Computed values

compound & space group & case & method & result \\
\hline
BeSnCTe & I2$_{1}$2$_{1}$2$_{1}$, orthorhombic & at 4.5 GPa & r2SCAN & longest center-to-vertex distance in the Te coordination polyhedron 2.722 Å; (V − V$_{0}$)/V$_{0}$ -5.041 % \\
PbCd$_{3}$Se$_{2}$Te$_{2}$ & Pm, monoclinic & -1.6% biaxial strain in the (010) plane & PBE & longest center-to-vertex distance in the Te coordination polyhedron 3.127 Å; ε$_{zz}$ (z normal to the (010) plane) 1.600 % \\
Pb$_{5}$Sn$_{5}$S$_{6}$Te$_{4}$ & Cm, monoclinic & +2.4% biaxial strain in the (100) plane & PBEsol & longest center-to-vertex distance in the Te coordination polyhedron 3.439 Å; ε$_{zz}$ (z normal to the (100) plane) -0.452 % \\
Mo$_{2}$STe$_{3}$ & Imm2, orthorhombic & +1% biaxial strain in the (010) plane & r²SCAN+rVV10 & longest center-to-vertex distance in the Te coordination polyhedron 2.745 Å; ε$_{zz}$ (z normal to the (010) plane) -0.539 % \\
Hg2ZnTe3 & C2 & -0.5% uniaxial strain along [100] & PBE & longest center-to-vertex distance in the Te coordination polyhedron 2.762 Å; mean transverse normal strain 0.266 % \\
frohbergite (FeTe$_{2}$) & - & -1% uniaxial strain along [010] & PBE & longest center-to-vertex distance in the Te coordination polyhedron 2.567 Å; mean transverse normal strain 0.157 % \\
GeSc$_{2}$TeS$_{3}$ & Imm2, orthorhombic & - & LDA & longest center-to-vertex distance in the Te coordination polyhedron 2.918 Å \\
monoclinic TaTe$_{2}$ & C2/m, monoclinic & +0.8% biaxial strain in the (001) plane & PBE+D3(BJ) & longest center-to-vertex distance in the Te coordination polyhedron 2.893 Å; ε$_{zz}$ (z normal to the (001) plane) -0.238 % \\
Ge4SSeTe2 & Pm & -0.8% biaxial strain in the (001) plane & r²SCAN+rVV10 & longest center-to-vertex distance in the Te coordination polyhedron 2.756 Å \\
W$_{4}$Se$_{7}$Te & Cm, monoclinic & -1.2% biaxial strain in the (100) plane & PBE+D3(BJ) & longest center-to-vertex distance in the Te coordination polyhedron 2.705 Å; ε$_{zz}$ (z normal to the (100) plane) 0.497 % \\
Mo$_{2}$SSe$_{2}$Te & Cm, monoclinic & +1.2% uniaxial strain along [001] & r²SCAN+D3(BJ) & longest center-to-vertex distance in the Te coordination polyhedron 2.705 Å; mean transverse normal strain -0.235 % \\
Cd$_{2}$AsPTe$_{6}$ & Cm, monoclinic & +1.5% uniaxial strain along [010] & PBE+D3(BJ) & longest center-to-vertex distance in the Te coordination polyhedron 2.584 Å \\